DFT results

the aqueous cleavage of the Si-F bond of Si(OH)3-F by NH3 (3 further explicit waters, etchant at 1 mol/L, associative path) was studied in ωB97M-V/C-PCM//B3LYP-D4 (remark: this method missed its lab check), where its Gibbs energy change ΔG for forming the prereaction complex from the separated reactants at 25 °C equals 17.9 kJ mol⁻¹, its Gibbs free energy of the first transition state (Si-N bond formation) relative to the separated reactants at 25 °C equals 39.3 kJ mol⁻¹, its free energy ΔG of the reaction intermediate referenced to infinitely separated reactants (adduct, 25 °C) equals 20.4 kJ mol⁻¹, its Gibbs energy of the Si–F cleavage transition state (TS2) at 25 °C measured from the reactants at infinite separation equals 74.6 kJ mol⁻¹ and its relative Gibbs energy of the post-reaction complex (25 °C, separated reactants as zero) equals 69.5 kJ mol⁻¹.
the aqueous cleavage of the Si-O bond of SiF3-OSi(OH)3 (a cluster model of SiO2) by water (helped by HF) (3 further explicit waters, etchant at 1 mol/L, associative path) was studied in r²SCAN-D4/SMD//B3LYP-D4 (remark: this method missed its lab check), where its Gibbs energy change ΔG for forming the prereaction complex from the separated reactants at 25 °C equals 10.7 kJ mol⁻¹, its activation free energy ΔG‡ from the isolated reactants to TS1 at 25 °C (H transfer with formation of the Si-O bond) equals 22.1 kJ mol⁻¹, its ΔG of the first intermediate (adduct) vs. separated reactants at 25 °C equals 13.7 kJ mol⁻¹, its relative Gibbs energy of the adduct INT2 (25 °C, separated reactants as zero) equals 4.1 kJ mol⁻¹, its Int3 adduct free energy vs. free reactants (25 °C) equals 22.0 kJ mol⁻¹ and its relative Gibbs energy of TS4 (Si-O bond breaking, 25 °C, separated reactants set to zero) equals 29.2 kJ mol⁻¹.
Ge–O bond cleavage in GeF3-OGe(OH)3 (a cluster model of GeO2) by HCl in aqueous solution (3 more waters included explicitly, 1 mol dm⁻³ etchant with its components already associated, proceeds associatively) was studied in LC-ωPBE-D3(BJ)/SMD//B3LYP-D4 (remark: this method missed its lab check), where its Gibbs energy change ΔG for forming the prereaction complex from the separated reactants at 25 °C equals 9.4 kJ mol⁻¹, its ΔG of the first intermediate (adduct) vs. separated reactants at 25 °C equals -7.6 kJ mol⁻¹, its Gibbs free energy of TS2 (Ge–Cl bond formation) relative to the separated reactants at 25 °C equals 2.8 kJ mol⁻¹, its relative Gibbs energy of the adduct INT2 (25 °C, separated reactants as zero) equals -31.0 kJ mol⁻¹, its Int3 adduct free energy vs. free reactants (25 °C) equals -36.3 kJ mol⁻¹ and its G_rel of the 4th TS (H transfer, 25 °C, zero at separated reactants) equals -22.6 kJ mol⁻¹.
the aqueous reaction Ga(OH)2(H2O)-OSi(OH)3 + HCl (Ga–O cleavage, Ga silicate cluster model) (reactants plus 3 explicit H2O, preformed etchant complex conc. 1 M, incoming group attaches to the metal first) was studied in ωB97M-V/C-PCM//B3LYP-D4 (remark: this method missed its lab check; includes the metal's uptake of water; the metal may hold too few waters; forms with a further bridge, which can be much lower, were left out), where its Gibbs energy change ΔG for forming the prereaction complex from the separated reactants at 25 °C equals -27.0 kJ mol⁻¹, its Gibbs free energy of the first transition state (Ga-Cl bond formation) relative to the separated reactants at 25 °C equals -31.7 kJ mol⁻¹, its ΔG for forming the first intermediate, with the bond unbroken and a new non-water ligand on the metal, from the separate reactants at 25 °C equals -59.5 kJ mol⁻¹, its Gibbs free energy of the second intermediate (bond intact, new non-water ligand on the metal) relative to the separated reactants at 25 °C equals -34.7 kJ mol⁻¹, its ΔG(separated reactants → Ga-O cleavage TS3) at 25 °C equals -29.7 kJ mol⁻¹ and its relative Gibbs energy of the post-reaction complex (25 °C, separated reactants as zero) equals -44.7 kJ mol⁻¹.
aqueous-phase H2PO4⁻ attack cleaving the Ti–N linkage of the Ti(OH)3-NHTi(OH)3 cluster representing an oxidized titanium nitride surface (3 extra explicit H2O, [etchant] = 1 M, incoming ligand coordinates to the metal first) was studied in r²SCAN-D4/SMD//B3LYP-D4 (remark: this method missed its lab check; includes the metal's uptake of water; the metal may hold too few waters; forms with a further bridge, which can be much lower, were left out), where its Gibbs energy change ΔG for forming the prereaction complex from the separated reactants at 25 °C equals -16.2 kJ mol⁻¹, its Gibbs free energy of the first transition state (Ti-O bond formation) relative to the separated reactants at 25 °C equals -15.4 kJ mol⁻¹, its Gibbs energy with respect to the infinitely separated reactants of the intermediate with the bond intact and a new group other than water coordinated to the metal at 25 °C equals -59.9 kJ mol⁻¹, its Gibbs energy of the Ti–N cleavage transition state (TS2) at 25 °C measured from the reactants at infinite separation equals -37.8 kJ mol⁻¹ and its relative Gibbs energy of the post-reaction complex (25 °C, separated reactants as zero) equals -97.0 kJ mol⁻¹.
the aqueous cleavage of the Ge-Si bond of Ge(SiH3)(OH)2-SiH3 (a cluster model of SiGe) by HF with HCl (3 further explicit waters, etchant at 1 mol/L, its parts already together, associative path) was studied in PBE0-D3(BJ)/SMD//B3LYP-D4 (remark: this method missed its lab check), where its Gibbs energy change ΔG for forming the prereaction complex from the separated reactants at 25 °C equals 3.7 kJ mol⁻¹, its activation free energy ΔG‡ from the isolated reactants to TS1 at 25 °C (H transfer with formation of the Ge-F bond) equals 31.0 kJ mol⁻¹, its free energy ΔG of the reaction intermediate referenced to infinitely separated reactants (adduct, 25 °C) equals 4.8 kJ mol⁻¹, its free energy of the second transition state (Ge–Si bond breaking and hydrogen transfer) with respect to the isolated reactants at 25 °C equals 150.2 kJ mol⁻¹ and its relative Gibbs energy of the post-reaction complex (25 °C, separated reactants as zero) equals -9.4 kJ mol⁻¹.
the breaking of the silicon-silicon bond in Si(SiH3)(OH)2-SiH3 (a molecular model of silicon) by the F⁻ ion in water (associative pathway, 3 additional explicit waters, etchant concentration 1 mol/L) was studied in r²SCAN-D4/SMD//B3LYP-D4 (remark: this method missed its lab check), where its Gibbs energy change ΔG for forming the prereaction complex from the separated reactants at 25 °C equals 5.3 kJ mol⁻¹, its Gibbs free energy of the first transition state (Si-F bond formation) relative to the separated reactants at 25 °C equals 38.8 kJ mol⁻¹, its ΔG of the first intermediate (adduct) vs. separated reactants at 25 °C equals 26.8 kJ mol⁻¹, its free energy of the Si–Si cleavage transition state TS2 at 25 °C relative to the reactants at infinite separation equals 42.5 kJ mol⁻¹, its ΔG(IM2) relative to isolated reactants (bond cleaved, new group on central atom, T = 25 °C) equals 16.5 kJ mol⁻¹ and its relative Gibbs energy of the third transition state (hydrogen transfer, 25 °C, separated reactants = 0) equals 11.7 kJ mol⁻¹.
the aqueous oxidation of the Ge-Si bond of GeH(SiH3)F-SiH3 (a cluster model of SiGe) by HO2⁻ (3 further explicit waters, etchant at 1 mol/L, multistep oxidation) was studied in r²SCAN-D4/SMD//B3LYP-D4 (remark: this method missed its lab check), where its Gibbs energy change ΔG for forming the prereaction complex from the separated reactants at 25 °C equals 13.4 kJ mol⁻¹, its ΔG of the first intermediate (adduct) vs. separated reactants at 25 °C equals 14.6 kJ mol⁻¹, its Gibbs energy of the second intermediate relative to the separated reactants (with the bond whole, 25 °C) equals -1.5 kJ/mol, its Gibbs energy of the third transition state relative to the separated reactants (Ge-O forms, Ge-Si breaks, O-O breaks and H transfer, 25 °C) equals -5.5 kJ/mol and its relative Gibbs energy of the post-reaction complex (25 °C, separated reactants as zero) equals -456.3 kJ mol⁻¹.
Within r²SCAN-D4/SMD//B3LYP-D4, Si–O bond cleavage in Si(OH)2F-OSiH3 (a cluster model of SiO2) by HCl in aqueous solution (microsolvated by 3 additional H2O, c(preassociated etchant) = 1 mol/L, direct path without an adduct) (remark: this method missed its lab check) is found to have a Gibbs energy change ΔG for forming the prereaction complex from the separated reactants at 25 °C of 8.3 kJ mol⁻¹, a ΔG(TS) vs. isolated reactants at 25 °C (Si–Cl formation, Si–O scission, 2 H transfers) of 92.6 kJ mol⁻¹ and a relative Gibbs energy of the post-reaction complex (25 °C, separated reactants as zero) of 60.0 kJ mol⁻¹.
Within ωB97M-V/SMD//B3LYP-D4, the aqueous cleavage of the Si-O bond of Si(CH3)2-O in the ring Si(CH3)2O(SiH2O)2 (a cluster model of a low-k organosilicate) by F⁻ (associative pathway, 3 additional explicit waters, etchant concentration 1 mol/L) (remark: this method missed its lab check) is found to have a Gibbs energy change ΔG for forming the prereaction complex from the separated reactants at 25 °C of 37.7 kJ mol⁻¹, a Gibbs free energy of the first transition state (Si-F bond formation) relative to the separated reactants at 25 °C of 60.7 kJ mol⁻¹, a free energy ΔG of the reaction intermediate referenced to infinitely separated reactants (adduct, 25 °C) of 54.4 kJ mol⁻¹, a Gibbs energy of the Si–O cleavage transition state (TS2) at 25 °C measured from the reactants at infinite separation of 64.2 kJ mol⁻¹ and a relative Gibbs energy of the post-reaction complex (25 °C, separated reactants as zero) of 34.0 kJ mol⁻¹.
Ga–P bond cleavage in Ga(OH)2(H2O)-PH2 (a cluster model of GaP) by HF in aqueous solution (no further explicit waters, etchant at 1 mol/L, a path on which the metal first binds the new group) was studied in DLPNO-CCSD(T)/CBS//B3LYP-D4 plus ωB97M-V/SMD solvation (remark: this method missed its lab check; includes the metal's uptake of water; the metal may hold too few waters), where its Gibbs energy change ΔG for forming the prereaction complex from the separated reactants at 25 °C equals -1.8 kJ mol⁻¹, its activation free energy ΔG‡ from the isolated reactants to TS1 at 25 °C (H transfer with formation of the Ga-F bond) equals 31.4 kJ mol⁻¹, its ΔG for forming the first intermediate, with the bond unbroken and a new non-water ligand on the metal, from the separate reactants at 25 °C equals -31.8 kJ mol⁻¹, its Gibbs free energy of TS2 (2 H transfers) relative to the separated reactants at 25 °C equals 50.9 kJ mol⁻¹, its Gibbs free energy of the second intermediate (bond intact, new non-water ligand on the metal) relative to the separated reactants at 25 °C equals -18.6 kJ mol⁻¹ and its ΔG(separated reactants → Ga-P cleavage TS3) at 25 °C equals 14.9 kJ mol⁻¹.
Within ωB97M-V/SMD//B3LYP-D4, the aqueous cleavage of the Al-N bond of Al(OH)2(H2O)-NHAl(OH)2(H2O) (a cluster model of AlN) by H2O2 (keeping its O-O bond) (3 extra explicit H2O, [etchant] = 1 M, incoming ligand coordinates to the metal first) (remark: this method missed its lab check; includes the metal's uptake of water; the metal may hold too few waters; forms with a further bridge, which can be much lower, were left out) is found to have a Gibbs energy change ΔG for forming the prereaction complex from the separated reactants at 25 °C of -1.1 kJ mol⁻¹, a Gibbs free energy of the first transition state (Al-O bond formation) relative to the separated reactants at 25 °C of 16.4 kJ mol⁻¹, a ΔG for forming the first intermediate, with the bond unbroken and a new non-water ligand on the metal, from the separate reactants at 25 °C of 7.4 kJ mol⁻¹, a Gibbs free energy of TS2 (2 H transfers) relative to the separated reactants at 25 °C of 16.2 kJ mol⁻¹, a Gibbs free energy of the second intermediate (bond intact, new non-water ligand on the metal) relative to the separated reactants at 25 °C of 8.6 kJ mol⁻¹ and a Gibbs energy of the third activated complex (breaking of the Al-N bond and transfer of H) minus that of the separated reactants at 25 °C of 54.6 kJ mol⁻¹.
the aqueous cleavage of the Ge-Si bond of Ge(SiH3)2F-SiH3 (a cluster model of SiGe) by HF (3 further explicit waters, etchant at 1 mol/L, associative path) was studied in r²SCAN-D4/SMD//B3LYP-D4 (remark: this method missed its lab check), where its Gibbs energy change ΔG for forming the prereaction complex from the separated reactants at 25 °C equals 26.8 kJ mol⁻¹, its free energy ΔG of the reaction intermediate referenced to infinitely separated reactants (adduct, 25 °C) equals 32.1 kJ mol⁻¹, its free energy of the second transition state (Ge–Si bond breaking and hydrogen transfer) with respect to the isolated reactants at 25 °C equals 152.6 kJ mol⁻¹ and its relative Gibbs energy of the post-reaction complex (25 °C, separated reactants as zero) equals 9.4 kJ mol⁻¹.
the aqueous oxidation of the Si-H bond of Si(OSiH3)3-H (a cluster model of silicon's native oxide) by H2O2 with HF (extra explicit H2O: 3, etchant: 1 M and preassociated, oxidation: multistep) was studied in ωB97M-V/C-PCM//B3LYP-D4 (remark: this method missed its lab check), where its Gibbs energy change ΔG for forming the prereaction complex from the separated reactants at 25 °C equals 37.1 kJ mol⁻¹, its free energy ΔG of the reaction intermediate referenced to infinitely separated reactants (adduct, 25 °C) equals 88.7 kJ mol⁻¹, its Gibbs free energy of TS2 (H–O formation, Si–H and O–O cleavage, H transfer) relative to the separated reactants at 25 °C equals 134.5 kJ mol⁻¹ and its relative Gibbs energy of the post-reaction complex (25 °C, separated reactants as zero) equals -421.1 kJ mol⁻¹.
Within r²SCAN-D4/SMD//B3LYP-D4, hydrolytic Si–N scission by the acid H3O⁺(aq) in a SiF3-NH2 cluster representing silicon nitride (associative pathway, 3 additional explicit waters, etchant concentration 1 mol/L) (remark: this method missed its lab check; probably too high, as the hydronium must stay beside the bond) is found to have a Gibbs energy change ΔG for forming the prereaction complex from the separated reactants at 25 °C of 32.8 kJ mol⁻¹, an activation free energy ΔG‡ from the isolated reactants to TS1 at 25 °C (H transfer with formation of the Si-O bond) of 49.5 kJ mol⁻¹, a ΔG of the first intermediate (adduct) vs. separated reactants at 25 °C of 32.0 kJ mol⁻¹, a relative Gibbs energy of the adduct INT2 (25 °C, separated reactants as zero) of -21.2 kJ mol⁻¹, an Int3 adduct free energy vs. free reactants (25 °C) of -31.7 kJ mol⁻¹ and a Gibbs energy of the fourth transition state relative to the separated reactants (Si-N breaks and 3 H transfers, 25 °C) of 13.5 kJ/mol.
Within ωB97M-V/C-PCM//B3LYP-D4, Si-C bond breaking in the Si(OH)3-C(SiH3)3 model cluster for SiC or SiCO (etchant: HF, solvent: water) (associative pathway, 3 additional explicit waters, etchant concentration 1 mol/L) (remark: this method missed its lab check) is found to have a Gibbs energy change ΔG for forming the prereaction complex from the separated reactants at 25 °C of 17.3 kJ mol⁻¹, a Gibbs free energy of the first transition state (Si-F bond formation) relative to the separated reactants at 25 °C of 83.4 kJ mol⁻¹, a ΔG of the first intermediate (adduct) vs. separated reactants at 25 °C of 45.7 kJ mol⁻¹, a ΔG(IM2) relative to isolated reactants (bond cleaved, new group on central atom, T = 25 °C) of 112.0 kJ mol⁻¹, a relative free energy of TS3 (3 H transfers, 25 °C, isolated reactants = 0) of 123.0 kJ mol⁻¹ and a relative Gibbs energy of the post-reaction complex (25 °C, separated reactants as zero) of -69.8 kJ mol⁻¹.